Calculated properties

DFT (LDA) gives a 5-layer stack of WS2 in AbA BcB AbA BcB CaC stacking (stacking sequence read from the bottom up, capital letters denote anions) (remark: not checked against measurements) a difference in mean electrostatic potential at the atomic sites (layer 2 minus layer 1, counted from the bottom) of -65.6 mV, a difference in mean electrostatic potential at the atomic sites (layer 3 minus layer 2, counted from the bottom) of 76.5 mV, a difference in mean electrostatic potential at the atomic sites (layer 4 minus layer 3, counted from the bottom) of -77.7 mV and a difference in mean electrostatic potential at the atomic sites (layer 5 minus layer 4, counted from the bottom) of -91.0 mV.

rev-vdW-DF2 with spin-orbit coupling gives a 5-layer stack of WSe2 in AbA BcB CaC AbA BaB stacking (sites lettered from the bottom, anions in capitals) (remark: not checked against measurements) a difference in mean electrostatic potential at the atomic sites (layer 2 minus layer 1, counted from the bottom) of -42.3 mV, a difference in mean electrostatic potential at the atomic sites (layer 3 minus layer 2, counted from the bottom) of -52.9 mV, a difference in mean electrostatic potential at the atomic sites (layer 4 minus layer 3, counted from the bottom) of -52.4 mV and a difference in mean electrostatic potential at the atomic sites (layer 5 minus layer 4, counted from the bottom) of -10.7 mV.